- Hf2SiN (space group P63/mmc, hexagonal): hybrid DFT (HSE06) lowest optical-branch frequency at the BZ center (negative for an imaginary mode) 69.91 cm⁻¹
- In2Ga2PSb3 (space group Cm), at 4.5 GPa: DFT (r2SCAN) unit cell dimension a 14.14 Å, cell length b 4.267 Å, c 7.392 Å, ρ 5.787 g/cm3, nearest-neighbor distance averaged over all atoms 2.507 Å, distance from gallium to the closest atom in its first coordination shell 2.322 Å
- MgIrGa (space group I4mm, tetragonal), -1% biaxial strain in the (001) plane: vdW-DF3-opt2 average DOS within approximately ±0.2 eV of the Fermi level 0.382 states/eV per atom, mean carrier speed at the Fermi energy 3.467 10⁵ m/s, energy relative to the unstrained structure 1.884 meV atom⁻¹, mean in-plane stress σ∥ (positive = tensile) -1.938 GPa
- Ag2HgSnS2Se2 (space group C2, monoclinic): DFT-PBEsol bulk elastic modulus 55 GPa
- Ca2Zn3S5 (space group R3m, rhombohedral): DFT-PBEsol enthalpy of formation -1.17 eV atom⁻¹
- iridium monoboride (IrB) (space group Cmcm, orthorhombic): r2SCAN-L computed band gap 0.00 eV
- TiPtCu2 (space group P4/mmm), on the lattice of HfPtCu2: hybrid DFT (HSE06) average DOS within approximately ±0.2 eV of the Fermi level 0.395 states/eV per atom, DOS spin polarization near EF 11.91 %, largest single-site spin moment (m_max) 1.207 μ_B
- TaSi5C6 (space group P3m1, trigonal): r2SCAN+D3(BJ)-ATM computed band gap 0.00 eV
- CdNi2Ga (space group P4/mmm, tetragonal): DFT (r2SCAN) average DOS within approximately ±0.2 eV of the Fermi level 0.529 states/eV per atom, mean carrier speed at the Fermi energy 5.337 10⁵ m/s, direction-averaged ωp 6.274 eV, ħω_p,ab 6.192 eV, intraband plasma energy for polarisation parallel to the c axis 6.435 eV, ρ0λ averaged over transport directions 8.245 10⁻¹⁶ Ω m²
- ordered Mg0.5Hg0.25Zn0.25Se (space group I-42m, tetragonal): HISS+SOC lowest optical-branch frequency at the BZ center (negative for an imaginary mode) 47.24 cm⁻¹
- BaAlAu2Ga (space group I-4m2, tetragonal): DFT (r2SCAN) average DOS within approximately ±0.2 eV of the Fermi level 0.524 states/eV per atom, direction-averaged ωp 5.240 eV, ħω_p,ab 5.825 eV, intraband plasma energy for polarisation parallel to the c axis 3.808 eV, ρ0λ averaged over transport directions 12.79 10⁻¹⁶ Ω m², ρλ perpendicular to the c-axis 10.45 10⁻¹⁶ Ω m²
- AuCd2AlSe4 (space group I-42m, tetragonal), on the lattice of AgCd2AlSe4: MN15 computed Eg (direct) 2.514 eV